| crystal | symmetry | method | energy separation between the two highest valence bands [eV] |
|---|---|---|---|
| AcH(CN2) | Cmcm | r2SCAN | 0.00 |